Calculated properties

At the r²SCAN level, Zn3BeS4 (zinc beryllium sulfide) in #121 shows a G-modulus of 42 GPa and an elastic modulus (E) of 108 GPa. At the r²SCAN level, Rb2Sn3O7 (rubidium tin oxide) in #2 shows a G-modulus of 21 GPa and an elastic modulus (E) of 58 GPa. At the r²SCAN level, ZrNiAl in P-62m shows a G-modulus of 78 GPa and an elastic modulus (E) of 198 GPa. According to r²SCAN, the Ta-Ni-Ru compound TaNi2Ru in #63 has a G-modulus of 100 GPa and an elastic modulus (E) of 266 GPa. According to r²SCAN, PbAl2O4 (lead aluminum oxide) in #40 has a G-modulus of 41 GPa and an elastic modulus (E) of 105 GPa. At the r²SCAN+rVV10 level, BeCdSi2P4 in #82 shows a G-modulus of 55 GPa and an elastic modulus (E) of 139 GPa. At the r²SCAN level, the Ag-Al compound Ag8Al in #139 shows a G-modulus of 29 GPa and an elastic modulus (E) of 80 GPa. At the r²SCAN+rVV10 level, Bi2Sn3Te6 in R-3m shows a G-modulus of 23 GPa and an elastic modulus (E) of 58 GPa. According to r²SCAN, Hf5CSb3 in #193 has a G-modulus of 63 GPa and an elastic modulus (E) of 164 GPa. According to r²SCAN, AlRu2O6 in P321 has a G-modulus of 134 GPa and an elastic modulus (E) of 340 GPa. At the r²SCAN level, Mg7In2 in P-31m shows a G-modulus of 19 GPa and an elastic modulus (E) of 51 GPa. At the r²SCAN level, Mn2FeCoP2 (manganese iron cobalt phosphide) in #26 shows a G-modulus of 99 GPa and an elastic modulus (E) of 246 GPa. At the GGA-PBEsol level, pyrite-type Ir3Te8 in #148 shows a G-modulus of 56 GPa and an elastic modulus (E) of 137 GPa. According to r²SCAN+rVV10, CaMg3Si4O12 in #5 has a G-modulus of 68 GPa and an elastic modulus (E) of 168 GPa. According to r²SCAN, Sc2Hf3N4 (scandium hafnium nitride) in #164 has a G-modulus of 145 GPa and an elastic modulus (E) of 355 GPa. At the r²SCAN+rVV10 level, Zr2GeTe in #194 shows a G-modulus of 59 GPa and an elastic modulus (E) of 149 GPa.